Relaxed structures from a DFT study of the reaction O-H* + Cu(hfac)2 → O-Cu(hfac)* + Hhfac (first ligand exchange) on hydroxylated monoclinic HfO2(-111), with 2.3 terminal OH and 2.3 bridging OH per nm²

They can include metastable forms and reference structures, such as a clean host or a free molecule. Learned potentials proposed many of the starting structures, and made any amorphous part.

A slab (C10CuF12H14Hf36O82, net moment 1 μB), relaxed in r2SCAN+rVV10 with the first 45 atoms held:
155
Lattice="11.8704 0 0 -4.9449 11.0328 0 0 0 30" pbc="T T F"
H 5.751 0.775 6.004
H 0.148 4.439 6
H 6.411 8.122 6.001
O 6.536 0.742 6.556
O 0.933 4.409 6.553
O 7.196 8.091 6.554
H 7.313 2.317 6.789
H 1.708 5.995 6.787
H -3.897 9.674 6.787
O 7.827 3.063 7.194
O 2.221 6.74 7.193
O -3.384 10.418 7.194
O 10.59 0.437 7.717
O 4.985 4.115 7.717
O -0.62 7.793 7.717
O 4.18 0.523 7.891
O -1.425 4.201 7.891
O 4.84 7.878 7.891
O 1.743 1.992 8.309
Hf 9.5 2.307 8.263
O 8.008 5.67 8.308
Hf 3.895 5.984 8.263
O 2.403 9.348 8.307
Hf -1.71 9.662 8.263
Hf 6.26 0.164 8.485
O 8.253 0.694 8.528
Hf 3.756 2.563 8.468
Hf 0.655 3.841 8.484
O 2.648 4.372 8.528
Hf -1.849 6.241 8.467
Hf 6.92 7.519 8.484
O -2.957 8.05 8.527
Hf 4.416 9.918 8.467
Hf 0.508 0.409 8.787
Hf 6.774 4.087 8.787
Hf 1.168 7.764 8.787
O 5.817 2.115 9.188
O 0.213 5.793 9.187
O 6.478 9.47 9.187
O -0.555 2.245 9.378
O 5.71 5.923 9.378
O 0.105 9.6 9.378
O 8.502 3.201 9.729
O 2.897 6.879 9.728
O -2.708 10.556 9.728
O 3.697 2.758 10.435
O -1.909 6.454 10.438
O 4.362 10.121 10.432
O 6.606 0.148 10.787
O 1.007 3.822 10.791
O 7.284 7.497 10.792
O 0.205 0.296 10.938
O 6.478 3.981 10.942
O 0.863 7.66 10.94
Hf 5.487 1.977 11.299
Hf -0.122 5.661 11.303
Hf 6.16 9.328 11.295
Hf -0.271 2.277 11.542
Hf 6.002 5.96 11.541
O 4.22 0.415 11.644
O -1.386 4.088 11.604
O 4.889 7.768 11.61
Hf 0.39 9.638 11.576
O 9.623 1.677 11.661
O 4.022 5.362 11.66
Hf 2.906 7.169 11.736
O -1.58 9.031 11.683
Hf 8.514 3.489 11.754
Hf -2.7 10.831 11.754
Hf 8.363 0.12 11.97
Hf 2.759 3.807 11.975
Hf -2.835 7.471 12.012
O 2.443 9.149 12.331
O 1.77 1.777 12.357
O 8.04 5.474 12.377
O 7.231 1.939 12.505
O 1.629 5.642 12.492
O -3.973 9.3 12.506
O 4.564 3.029 12.844
O 5.212 10.357 12.845
O -1.058 6.656 12.867
O -0.305 2.537 13.572
O 5.978 6.219 13.576
O 0.396 9.901 13.606
O 8.8 3.47 13.907
O 3.211 7.198 13.902
O 2.417 3.7 14.047
O -2.397 10.818 13.97
O -3.132 7.374 14.136
O 3.09 11.005 14.072
Hf 2.15 9.019 14.447
Hf 1.44 1.68 14.473
Hf 7.714 5.332 14.498
O 5.602 1.407 14.75
Hf 7.596 1.902 14.804
Hf 4.491 3.257 14.808
O -0.008 5.047 14.775
Hf 1.986 5.607 14.797
O 6.273 8.747 14.751
Hf 5.153 10.563 14.806
Hf -1.118 6.817 14.87
Hf -3.635 9.276 14.873
O 0.235 0.089 15.001
O 6.524 3.76 15.022
Hf 5.005 7.15 15.044
O 0.921 7.444 14.99
Hf -1.277 3.444 15.072
Hf -0.624 10.94 15.085
O 9.665 1.549 15.428
O 3.227 1.749 15.438
O 4.058 5.264 15.411
O 9.488 5.27 15.489
O -1.398 8.911 15.546
O 3.934 9.007 15.554
O 0.461 2.682 16.066
O 6.685 6.383 16.097
O 1.127 9.976 16.094
H 0.961 3.424 16.486
H 7.205 7.103 16.533
H 1.621 10.718 16.557
O 7.329 1.19 16.714
O 1.715 5.047 16.739
O -3.872 8.714 16.777
Cu -0.168 8.724 17.066
H 8.131 1.149 17.241
O -0.857 6.824 17.207
O 4.082 0.078 17.254
H 2.52 4.97 17.259
F 4.936 2.68 17.361
H -3.149 8.727 17.417
F -1.369 3.935 17.619
F 8.948 5.342 18.234
C 3.961 0.69 18.349
F 2.968 2.839 18.263
C -0.702 6.154 18.272
C 4.158 2.222 18.372
O 1.149 8.429 18.415
C -1.673 4.977 18.469
O -1.671 8.932 18.718
C 1.13 7.458 19.207
C 0.22 6.396 19.272
F 4.724 2.634 19.506
F 3.417 7.05 19.509
C 3.619 0.104 19.555
C -1.621 9.763 19.642
F -1.603 4.464 19.695
H 0.282 5.716 20.105
C 2.321 7.455 20.18
H 3.586 0.708 20.448
F 2.555 8.674 20.659
F -2.666 8.142 21.034
C -1.831 9.18 21.055
F 2.141 6.623 21.211
F -0.639 8.739 21.521
F -2.299 10.078 21.932

A slab (C10CuF12H14Hf36O82, net moment 1 μB), relaxed in r2SCAN+rVV10 with the first 45 atoms held:
155
Lattice="11.8704 0 0 -4.9449 11.0328 0 0 0 30" pbc="T T F"
H 5.751 0.775 6.004
H 0.148 4.439 6
H 6.411 8.122 6.001
O 6.536 0.742 6.556
O 0.933 4.409 6.553
O 7.196 8.091 6.554
H 7.313 2.317 6.789
H 1.708 5.995 6.787
H -3.897 9.674 6.787
O 7.827 3.063 7.194
O 2.221 6.74 7.193
O -3.384 10.418 7.194
O 10.59 0.437 7.717
O 4.985 4.115 7.717
O -0.62 7.793 7.717
O 4.18 0.523 7.891
O -1.425 4.201 7.891
O 4.84 7.878 7.891
O 1.743 1.992 8.309
Hf 9.5 2.307 8.263
O 8.008 5.67 8.308
Hf 3.895 5.984 8.263
O 2.403 9.348 8.307
Hf -1.71 9.662 8.263
Hf 6.26 0.164 8.485
O 8.253 0.694 8.528
Hf 3.756 2.563 8.468
Hf 0.655 3.841 8.484
O 2.648 4.372 8.528
Hf -1.849 6.241 8.467
Hf 6.92 7.519 8.484
O -2.957 8.05 8.527
Hf 4.416 9.918 8.467
Hf 0.508 0.409 8.787
Hf 6.774 4.087 8.787
Hf 1.168 7.764 8.787
O 5.817 2.115 9.188
O 0.213 5.793 9.187
O 6.478 9.47 9.187
O -0.555 2.245 9.378
O 5.71 5.923 9.378
O 0.105 9.6 9.378
O 8.502 3.201 9.729
O 2.897 6.879 9.728
O -2.708 10.556 9.728
O 3.698 2.757 10.433
O -1.907 6.457 10.437
O 4.362 10.127 10.434
O 6.609 0.145 10.789
O 1.008 3.822 10.788
O 7.283 7.501 10.793
O 0.204 0.296 10.94
O 6.477 3.982 10.941
O 0.865 7.661 10.942
Hf 5.492 1.974 11.295
Hf -0.122 5.66 11.301
Hf 6.157 9.331 11.296
Hf -0.271 2.278 11.542
Hf 6.003 5.961 11.539
O 4.223 0.413 11.641
O -1.387 4.088 11.598
O 4.888 7.769 11.605
Hf 0.39 9.639 11.582
O 9.625 1.678 11.671
O 4.023 5.36 11.662
Hf 2.907 7.167 11.734
O -1.578 9.032 11.687
Hf 8.512 3.49 11.754
Hf -2.697 10.832 11.753
Hf 8.361 0.123 11.981
Hf 2.757 3.805 11.971
Hf -2.834 7.472 12.01
O 2.443 9.148 12.335
O 1.777 1.774 12.353
O 8.041 5.477 12.371
O 7.23 1.94 12.501
O 1.629 5.64 12.49
O -3.972 9.303 12.508
O 4.564 3.02 12.839
O 5.202 10.351 12.85
O -1.056 6.655 12.865
O -0.283 2.559 13.566
O 5.981 6.224 13.573
O 0.399 9.907 13.62
O 8.8 3.487 13.907
O 3.213 7.195 13.899
O 2.423 3.699 14.045
O -2.384 10.819 13.971
O -3.127 7.376 14.132
O 3.074 11.001 14.095
Hf 2.16 9.012 14.444
Hf 1.446 1.681 14.47
Hf 7.717 5.337 14.495
O 5.606 1.411 14.788
Hf 7.62 1.915 14.821
Hf 4.494 3.257 14.794
O -0.004 5.048 14.775
Hf 1.989 5.606 14.796
O 6.278 8.742 14.75
Hf 5.154 10.561 14.811
Hf -1.114 6.815 14.867
Hf -3.635 9.276 14.866
O 0.244 0.086 14.988
O 6.517 3.77 15.005
Hf 5.01 7.147 15.044
O 0.924 7.446 14.995
Hf -1.272 3.443 15.071
Hf -0.621 10.942 15.098
O 9.698 1.532 15.346
O 4.06 5.261 15.412
O 3.23 1.748 15.451
O 9.492 5.276 15.487
O -1.39 8.911 15.555
O 3.933 8.996 15.557
O 0.466 2.678 16.063
O 6.687 6.382 16.099
O 1.138 9.964 16.119
H 0.963 3.419 16.485
H 7.206 7.106 16.528
H 1.658 10.61 16.638
O 1.715 5.059 16.741
O 7.475 1.479 16.781
O -3.875 8.707 16.768
Cu -0.183 8.705 17.081
O -0.853 6.808 17.21
O 4.082 0.06 17.294
H 6.708 1.788 17.266
H 2.522 4.993 17.259
H -3.152 8.706 17.408
F 4.852 2.659 17.492
F -1.355 3.92 17.591
F 2.808 2.787 18.217
F 8.95 5.307 18.224
C -0.708 6.136 18.275
C 3.836 0.651 18.383
C 3.982 2.187 18.434
C -1.669 4.946 18.454
O 1.097 8.446 18.467
O -1.733 8.871 18.722
C 0.19 6.391 19.294
C 1.071 7.476 19.262
C 3.427 0.054 19.561
F 4.446 2.609 19.611
C -1.758 9.702 19.644
F -1.595 4.418 19.673
F 3.345 7.108 19.686
H 0.244 5.711 20.128
C 2.213 7.513 20.292
H 3.314 0.66 20.446
F 2.407 8.746 20.755
F -2.855 8.085 20.998
C -2.009 9.112 21.048
F 1.993 6.701 21.332
F -0.834 8.654 21.537
F -2.486 10.01 21.919

A slab (C10CuF12H14Hf36O82, net moment 1 μB), relaxed in r2SCAN+rVV10 with the first 45 atoms held:
155
Lattice="11.8704 0 0 -4.9449 11.0328 0 0 0 30" pbc="T T F"
H 5.751 0.775 6.004
H 0.148 4.439 6
H 6.411 8.122 6.001
O 6.536 0.742 6.556
O 0.933 4.409 6.553
O 7.196 8.091 6.554
H 7.313 2.317 6.789
H 1.708 5.995 6.787
H -3.897 9.674 6.787
O 7.827 3.063 7.194
O 2.221 6.74 7.193
O -3.384 10.418 7.194
O 10.59 0.437 7.717
O 4.985 4.115 7.717
O -0.62 7.793 7.717
O 4.18 0.523 7.891
O -1.425 4.201 7.891
O 4.84 7.878 7.891
O 1.743 1.992 8.309
Hf 9.5 2.307 8.263
O 8.008 5.67 8.308
Hf 3.895 5.984 8.263
O 2.403 9.348 8.307
Hf -1.71 9.662 8.263
Hf 6.26 0.164 8.485
O 8.253 0.694 8.528
Hf 3.756 2.563 8.468
Hf 0.655 3.841 8.484
O 2.648 4.372 8.528
Hf -1.849 6.241 8.467
Hf 6.92 7.519 8.484
O -2.957 8.05 8.527
Hf 4.416 9.918 8.467
Hf 0.508 0.409 8.787
Hf 6.774 4.087 8.787
Hf 1.168 7.764 8.787
O 5.817 2.115 9.188
O 0.213 5.793 9.187
O 6.478 9.47 9.187
O -0.555 2.245 9.378
O 5.71 5.923 9.378
O 0.105 9.6 9.378
O 8.502 3.201 9.729
O 2.897 6.879 9.728
O -2.708 10.556 9.728
O 3.695 2.755 10.433
O -1.909 6.444 10.436
O 4.364 10.121 10.434
O 6.604 0.146 10.789
O 1.004 3.821 10.788
O 7.286 7.515 10.798
O 0.207 0.29 10.94
O 6.474 3.978 10.941
O 0.862 7.659 10.941
Hf 5.49 1.979 11.297
Hf -0.116 5.655 11.3
Hf 6.15 9.332 11.297
Hf -0.278 2.276 11.541
Hf 6.005 5.958 11.539
O 4.22 0.415 11.638
O -1.385 4.087 11.614
O 4.887 7.772 11.602
Hf 0.387 9.632 11.578
O 9.619 1.678 11.657
O 4.022 5.361 11.658
Hf 2.909 7.169 11.745
O -1.592 9.031 11.683
Hf -2.692 10.844 11.742
Hf 8.508 3.499 11.77
Hf 8.36 0.123 11.973
Hf 2.757 3.808 11.973
Hf -2.831 7.447 12.004
O 2.439 9.15 12.336
O 1.766 1.782 12.35
O 8.03 5.479 12.379
O 7.227 1.938 12.507
O 1.629 5.638 12.491
O -3.973 9.308 12.549
O 4.558 3.025 12.843
O 5.217 10.368 12.848
O -1.052 6.654 12.859
O -0.314 2.513 13.575
O 5.957 6.219 13.558
O 0.382 9.883 13.609
O 8.798 3.453 13.913
O 3.194 7.198 13.912
O -2.393 10.84 13.941
O 2.404 3.694 14.045
O -3.126 7.371 14.118
O 3.088 11 14.074
Hf 1.439 1.692 14.474
Hf 2.153 9.009 14.458
Hf 7.657 5.37 14.568
O 5.598 1.398 14.742
O 6.281 8.77 14.739
Hf -3.63 9.29 14.748
Hf 7.596 1.9 14.805
Hf 4.486 3.255 14.805
O -0.015 5.04 14.759
Hf 1.983 5.61 14.797
Hf 5.148 10.562 14.813
Hf -1.121 6.802 14.86
O 0.261 0.076 15.042
O 6.513 3.739 15.032
O 0.901 7.446 15.007
Hf -1.292 3.442 15.063
Hf 5.051 7.124 15.078
Hf -0.622 10.943 15.075
O 9.665 1.542 15.444
O 3.225 1.745 15.449
O 4.037 5.245 15.408
O 9.486 5.273 15.49
O -1.48 8.928 15.549
O 3.94 9.015 15.566
O 6.679 6.41 16.036
O 0.457 2.686 16.063
O 1.101 9.969 16.096
H 0.949 3.435 16.48
H 7.417 7.559 16.601
H 1.597 10.713 16.556
O 7.318 1.173 16.711
O 1.689 5.059 16.744
O 7.917 8.474 16.743
Cu -0.277 8.782 17.09
H 8.117 1.126 17.243
O -0.864 6.85 17.221
O 4.051 0.048 17.26
H 2.492 4.978 17.266
F 4.926 2.617 17.42
H -3.251 8.406 17.411
F -1.315 3.967 17.617
F 8.96 5.318 18.248
C 3.845 0.657 18.343
F 2.958 2.852 18.303
C -0.726 6.204 18.303
C 4.117 2.177 18.405
C -1.649 4.983 18.477
O 0.925 8.629 18.555
O -1.947 8.931 18.622
C 0.104 6.529 19.361
C 0.899 7.68 19.375
C 3.357 0.081 19.505
F 4.686 2.524 19.562
C -1.958 9.759 19.554
F -1.567 4.457 19.698
F 3.142 7.558 20.056
H 0.145 5.872 20.213
H 3.269 0.683 20.396
C 1.915 7.851 20.518
F -3.255 8.212 20.806
C -2.358 9.189 20.93
F 1.926 9.108 20.96
F -1.258 8.666 21.519
F 1.661 7.043 21.554
F -2.856 10.116 21.758

A slab (C10CuF12H14Hf36O82, net moment 1 μB), relaxed in r2SCAN+rVV10 with the first 45 atoms held:
155
Lattice="11.8704 0 0 -4.9449 11.0328 0 0 0 30" pbc="T T F"
H 5.751 0.775 6.004
H 0.148 4.439 6
H 6.411 8.122 6.001
O 6.536 0.742 6.556
O 0.933 4.409 6.553
O 7.196 8.091 6.554
H 7.313 2.317 6.789
H 1.708 5.995 6.787
H -3.897 9.674 6.787
O 7.827 3.063 7.194
O 2.221 6.74 7.193
O -3.384 10.418 7.194
O 10.59 0.437 7.717
O 4.985 4.115 7.717
O -0.62 7.793 7.717
O 4.18 0.523 7.891
O -1.425 4.201 7.891
O 4.84 7.878 7.891
O 1.743 1.992 8.309
Hf 9.5 2.307 8.263
O 8.008 5.67 8.308
Hf 3.895 5.984 8.263
O 2.403 9.348 8.307
Hf -1.71 9.662 8.263
Hf 6.26 0.164 8.485
O 8.253 0.694 8.528
Hf 3.756 2.563 8.468
Hf 0.655 3.841 8.484
O 2.648 4.372 8.528
Hf -1.849 6.241 8.467
Hf 6.92 7.519 8.484
O -2.957 8.05 8.527
Hf 4.416 9.918 8.467
Hf 0.508 0.409 8.787
Hf 6.774 4.087 8.787
Hf 1.168 7.764 8.787
O 5.817 2.116 9.188
O 0.213 5.793 9.187
O 6.478 9.47 9.187
O -0.556 2.245 9.378
O 5.71 5.923 9.378
O 0.104 9.6 9.378
O 8.502 3.201 9.728
O 2.897 6.879 9.728
O -2.708 10.556 9.728
O 3.697 2.758 10.435
O -1.909 6.454 10.438
O 4.363 10.12 10.432
O 6.606 0.148 10.787
O 1.007 3.822 10.791
O 7.284 7.497 10.793
O 0.205 0.296 10.939
O 6.478 3.981 10.942
O 0.863 7.66 10.941
Hf 5.487 1.977 11.298
Hf -0.122 5.661 11.302
Hf 6.16 9.328 11.295
Hf -0.271 2.277 11.541
Hf 6.002 5.959 11.541
O 4.22 0.415 11.643
O -1.386 4.087 11.604
O 4.889 7.768 11.61
Hf 0.39 9.638 11.577
O 9.623 1.676 11.661
O 4.022 5.362 11.66
Hf 2.906 7.169 11.735
O -1.581 9.032 11.683
Hf 8.513 3.489 11.754
Hf -2.7 10.832 11.754
Hf 8.363 0.12 11.97
Hf 2.758 3.807 11.975
Hf -2.835 7.471 12.011
O 2.443 9.149 12.331
O 1.771 1.777 12.356
O 8.04 5.474 12.377
O 7.231 1.939 12.505
O 1.629 5.642 12.492
O -3.973 9.3 12.507
O 4.564 3.029 12.844
O 5.212 10.356 12.846
O -1.058 6.656 12.866
O -0.305 2.536 13.572
O 5.978 6.219 13.577
O 0.397 9.902 13.606
O 8.8 3.47 13.906
O 3.21 7.198 13.903
O 2.417 3.701 14.047
O -2.397 10.818 13.969
O -3.132 7.374 14.135
O 3.09 11.005 14.072
Hf 2.151 9.02 14.447
Hf 1.44 1.68 14.472
Hf 7.714 5.332 14.498
O 5.602 1.407 14.751
Hf 7.596 1.902 14.803
Hf 4.491 3.257 14.807
O -0.008 5.047 14.777
Hf 1.986 5.607 14.798
O 6.274 8.747 14.753
Hf 5.154 10.563 14.806
Hf -1.118 6.817 14.869
Hf -3.635 9.276 14.872
O 0.236 0.088 15.001
O 6.524 3.76 15.022
Hf 5.006 7.149 15.044
O 0.92 7.445 14.994
Hf -1.277 3.443 15.071
Hf -0.624 10.94 15.086
O 9.665 1.549 15.428
O 3.227 1.749 15.437
O 4.059 5.264 15.412
O 9.488 5.271 15.487
O -1.397 8.912 15.544
O 3.933 9.008 15.555
O 0.46 2.682 16.066
O 6.687 6.384 16.097
O 1.126 9.976 16.095
H 0.961 3.424 16.485
H 7.207 7.104 16.531
H 1.621 10.718 16.559
O 7.329 1.187 16.714
O 1.716 5.048 16.739
O -3.869 8.713 16.777
Cu -0.161 8.715 17.059
H 8.134 1.146 17.238
O -0.867 6.828 17.206
O 4.08 0.079 17.254
H 2.521 4.971 17.259
F 4.944 2.683 17.354
H -3.147 8.728 17.417
F -1.377 3.932 17.616
F 8.94 5.342 18.225
F 2.976 2.834 18.258
C -0.708 6.152 18.268
C 3.979 0.691 18.35
C 4.17 2.225 18.368
O 1.158 8.414 18.405
C -1.682 4.976 18.463
O -1.65 8.935 18.736
C 1.135 7.442 19.195
C 0.22 6.385 19.262
F 4.736 2.643 19.5
F 3.409 6.977 19.503
C 3.659 0.107 19.564
F -1.616 4.466 19.69
C -1.579 9.766 19.658
H 0.283 5.703 20.093
C 2.327 7.429 20.167
H 3.645 0.711 20.457
F 2.598 8.651 20.617
F -2.638 8.177 21.076
C -1.765 9.184 21.075
F 2.126 6.627 21.218
F -0.577 8.698 21.504
F -2.173 10.094 21.97

A slab (H12Hf36O78), relaxed in r2SCAN+rVV10 with the first 45 atoms held:
126
Lattice="11.8704 0 0 -4.9449 11.0328 0 0 0 30" pbc="T T F"
H 5.751 0.775 6.004
H 0.148 4.439 6
H 6.411 8.122 6.001
O 6.536 0.742 6.556
O 0.933 4.409 6.553
O 7.196 8.091 6.554
H 7.313 2.317 6.789
H 1.708 5.995 6.787
H -3.897 9.674 6.787
O 7.827 3.063 7.194
O 2.221 6.74 7.193
O -3.384 10.418 7.194
O 10.59 0.437 7.717
O 4.985 4.115 7.717
O -0.62 7.793 7.717
O 4.18 0.523 7.891
O -1.425 4.201 7.891
O 4.84 7.878 7.891
O 1.743 1.992 8.309
Hf 9.5 2.307 8.263
O 8.008 5.67 8.308
Hf 3.895 5.984 8.263
O 2.403 9.348 8.307
Hf -1.71 9.662 8.263
Hf 6.26 0.164 8.485
O 8.253 0.694 8.528
Hf 3.756 2.563 8.468
Hf 0.655 3.841 8.484
O 2.648 4.372 8.528
Hf -1.849 6.241 8.467
Hf 6.92 7.519 8.484
O -2.957 8.05 8.527
Hf 4.416 9.918 8.467
Hf 0.508 0.409 8.787
Hf 6.774 4.087 8.787
Hf 1.168 7.764 8.787
O 5.817 2.116 9.188
O 0.213 5.793 9.187
O 6.478 9.47 9.187
O -0.556 2.245 9.378
O 5.71 5.923 9.378
O 0.104 9.6 9.378
O 8.502 3.201 9.728
O 2.897 6.879 9.728
O -2.708 10.556 9.728
O 3.702 2.775 10.433
O -1.901 6.453 10.433
O 4.36 10.139 10.437
O 6.619 0.145 10.786
O 1.012 3.823 10.789
O 7.277 7.508 10.784
O 0.204 0.301 10.939
O 6.469 3.979 10.943
O 0.87 7.658 10.94
Hf 5.496 1.973 11.293
Hf -0.112 5.653 11.295
Hf 6.147 9.337 11.294
Hf 6.003 5.959 11.544
Hf 0.395 9.637 11.543
O 4.222 0.409 11.59
Hf -0.27 2.279 11.552
O -1.382 4.092 11.605
O 4.879 7.769 11.589
O 9.628 1.683 11.69
O 4.03 5.35 11.706
Hf 2.91 7.169 11.748
O -1.577 9.039 11.691
Hf 8.508 3.493 11.754
Hf -2.7 10.851 11.751
Hf 8.356 0.128 12.008
Hf 2.755 3.787 11.989
Hf -2.848 7.48 11.983
O 1.767 1.789 12.36
O 8.045 5.478 12.35
O 2.437 9.151 12.357
O 7.235 1.949 12.497
O 1.633 5.628 12.503
O -3.975 9.311 12.503
O -1.045 6.684 12.845
O 4.52 2.931 12.858
O 5.197 10.35 12.854
O -0.267 2.565 13.582
O 6.014 6.289 13.559
O 0.418 9.961 13.575
O 8.833 3.532 13.922
O 3.201 7.21 13.917
O -2.383 10.874 13.921
O 2.428 3.664 14.088
O -3.158 7.354 14.081
O 3.073 11.025 14.132
Hf 1.473 1.685 14.513
Hf 7.747 5.376 14.498
Hf 2.162 9.043 14.491
Hf 4.5 3.216 14.811
O 6.468 3.822 14.779
O 0 5.073 14.754
Hf 1.995 5.606 14.804
Hf -1.101 6.888 14.806
O 6.275 8.75 14.771
Hf -3.608 9.285 14.817
Hf 5.164 10.562 14.817
O 5.649 1.4 14.927
Hf 7.627 1.994 14.856
O 0.262 0.094 14.996
Hf 5.02 7.149 15.039
O 0.916 7.459 15.022
Hf -0.597 10.84 15.037
Hf -1.255 3.471 15.058
O 9.712 1.521 15.363
O 4.069 5.247 15.394
O -1.524 8.934 15.436
O 3.257 1.658 15.567
O -2.328 5.359 15.565
O 3.93 9 15.578
O 0.428 2.714 16.111
O 6.689 6.375 16.095
O 1.039 9.978 16.137
H 0.945 3.46 16.511
H 7.207 7.114 16.51
O 1.72 5.038 16.74
O -3.887 8.682 16.741
H 0.8 9.264 16.738
O 7.626 2.446 16.787
H 2.515 4.986 17.277
H -3.099 8.639 17.288
H 8.269 2.039 17.37

A slab (C5CuF6H12Hf36O80, net moment 1 μB), relaxed in r2SCAN+rVV10 with the first 45 atoms held:
140
Lattice="11.8704 0 0 -4.9449 11.0328 0 0 0 30" pbc="T T F"
H 5.751 0.775 6.004
H 0.148 4.439 6
H 6.411 8.122 6.001
O 6.536 0.742 6.556
O 0.933 4.409 6.553
O 7.196 8.091 6.554
H 7.313 2.317 6.789
H 1.708 5.995 6.787
H -3.897 9.674 6.787
O 7.827 3.063 7.194
O 2.221 6.74 7.193
O -3.384 10.418 7.194
O 10.59 0.437 7.717
O 4.985 4.115 7.717
O -0.62 7.793 7.717
O 4.18 0.523 7.891
O -1.425 4.201 7.891
O 4.84 7.878 7.891
O 1.743 1.992 8.309
Hf 9.5 2.307 8.263
O 8.008 5.67 8.308
Hf 3.895 5.984 8.263
O 2.403 9.348 8.307
Hf -1.71 9.662 8.263
Hf 6.26 0.164 8.485
O 8.253 0.694 8.528
Hf 3.756 2.563 8.468
Hf 0.655 3.841 8.484
O 2.648 4.372 8.528
Hf -1.849 6.241 8.467
Hf 6.92 7.519 8.484
O -2.957 8.05 8.527
Hf 4.416 9.918 8.467
Hf 0.508 0.409 8.787
Hf 6.774 4.087 8.787
Hf 1.168 7.764 8.787
O 5.817 2.115 9.188
O 0.213 5.793 9.187
O 6.478 9.47 9.187
O -0.555 2.245 9.378
O 5.71 5.923 9.378
O 0.105 9.6 9.378
O 8.502 3.201 9.729
O 2.897 6.879 9.728
O -2.708 10.556 9.728
O 3.709 2.79 10.431
O -1.906 6.456 10.432
O 4.372 10.143 10.439
O 6.622 0.138 10.804
O 1.014 3.839 10.777
O 7.287 7.523 10.791
O 0.202 0.298 10.949
O 6.471 3.978 10.941
O 0.866 7.661 10.95
Hf 5.495 1.973 11.294
Hf -0.106 5.655 11.283
Hf 6.153 9.335 11.292
Hf -0.271 2.292 11.533
Hf 6.005 5.965 11.53
O 4.221 0.411 11.556
O -1.392 4.089 11.576
O 4.875 7.773 11.555
Hf 0.377 9.639 11.604
O 9.632 1.666 11.722
O 4.042 5.364 11.708
O -1.597 9.033 11.692
Hf -2.689 10.868 11.737
Hf 8.508 3.491 11.763
Hf 2.906 7.177 11.764
Hf 8.353 0.107 11.998
Hf 2.769 3.813 11.981
Hf -2.849 7.465 11.998
O 1.77 1.831 12.325
O 8.031 5.466 12.351
O 2.427 9.143 12.384
O 7.224 1.948 12.516
O 1.632 5.632 12.503
O -3.975 9.316 12.555
O -1.072 6.637 12.838
O 4.546 2.959 12.854
O 5.186 10.256 12.883
O 6.042 6.385 13.534
O -0.264 2.627 13.551
O 0.37 9.936 13.63
O -2.333 10.927 13.829
O 8.794 3.518 13.931
O 3.235 7.174 13.947
O 8.033 0.005 14.097
O 2.489 3.722 14.093
O -3.21 7.333 14.105
Hf 1.476 1.72 14.448
Hf 7.745 5.413 14.52
Hf 2.102 9.052 14.521
Hf -3.512 9.386 14.735
O 0.231 0.167 14.78
Hf 7.575 1.921 14.813
Hf 4.486 3.143 14.829
O 0.044 5.048 14.785
Hf 2.002 5.621 14.848
Hf -1.094 6.84 14.791
Hf 5.167 10.61 14.824
O 5.569 1.373 14.863
Hf -1.26 3.467 15.044
O 6.499 3.778 14.988
Hf 5.092 7.251 15.032
O 0.926 7.431 15.016
O 6.406 8.856 15.12
O -1.487 8.791 15.19
Hf -0.722 10.796 15.221
O 9.68 1.571 15.419
O 3.216 1.695 15.529
O 4.203 5.299 15.541
O 3.942 9.051 15.538
O -2.327 5.312 15.566
O 0.424 2.674 16.094
O 6.622 6.321 16.057
O 1.082 10.029 16.134
O -2.673 10.382 16.432
H 0.951 3.408 16.502
H 1.582 10.76 16.558
H 1.826 0.095 16.848
O 7.364 1.43 16.781
O 1.784 4.959 16.751
Cu 5.671 4.933 16.873
H 8.204 1.376 17.247
H 2.581 4.844 17.275
O 4.667 3.388 17.428
F 4.441 0.448 17.867
O 7.055 4.674 18.197
F 2.774 1.762 18.377
C 4.967 2.671 18.44
C 4.039 1.474 18.666
F 9.296 3.077 18.985
C 7.051 3.752 19.04
C 6.041 2.814 19.291
C 8.378 3.624 19.808
F 4.09 1.023 19.92
H 6.169 2.107 20.094
F 8.83 4.812 20.199
F 8.277 2.835 20.885
